| crystal | symmetry | method | electron effective mass [electron masses] |
|---|---|---|---|
| C10H8MnN14 | P-1, no. 2 | r2SCAN+rVV10 | 15.00 |
| Rb2Sc2As2O | I4/mmm, no. 139 | r2SCAN+rVV10 | 0.32 |
| TlAc(BO3)2 | C2/c, no. 15 | DFT-r2SCAN | 0.47 |
| Sr2UVS6 | P-1, no. 2 | DFT-r2SCAN | 2.00 |
| Ca3LaCr2Ti2O12 | P1, no. 1 | r2SCAN+U | 4.70 |
| NiHfSnS3 | Cmcm, no. 63 | r2SCAN+rVV10 | 0.57 |
| Mg2SiSe4 | I-42m | r2SCAN+rVV10 | 0.92 |
| Rb4BiF | Cmcm, no. 63 | r2SCAN+rVV10 | 0.15 |
| YAg3Co4O12 | Im-3, no. 204 | r2SCAN+U | 2.30 |
| LiMo3O8 | C2/m | r2SCAN+U | 2.10 |
| (NH4)2CuF4·2H2O | C2/c | r2SCAN+rVV10 | 42.00 |
| NaTlWCl6 | P-31c, no. 163 | r2SCAN+U+rVV10 | 8.80 |
| CsZnO | Immm, no. 71 | r2SCAN+rVV10 | 1.40 |
| Ca2HgBr6 | C2/m | r2SCAN+rVV10 | 0.47 |
| Sr2Zr3O8 | C2/m, no. 12 | DFT-r2SCAN | 1.30 |
| orthorhombic inverse perovskite Ca3GeO | Pnma, no. 62 | DFT-r2SCAN | 0.18 |
| Sc3Al3C2O5 | P63/mmc | DFT-r2SCAN | 0.56 |
| Ba2InSbTe5 | Pnma, no. 62 | r2SCAN+rVV10 | 0.23 |
| Ag2BiF5 | Pnma, no. 62 | DFT-r2SCAN | 1.80 |
| Cs2TlMgCl5 | Immm, no. 71 | r2SCAN+rVV10 | 1.20 |
| RbTh2(PO4)3 | C2/c | DFT-r2SCAN | 29.00 |
| Pb3O2(SO3) | Cmc2_1, no. 36 | r2SCAN+rVV10 | 0.98 |
| Eu2Mg(BO3)2 | C2/m | DFT-r2SCAN | 1.00 |
| RbCdMoF6 | Imma, no. 74 | r2SCAN+U | 0.62 |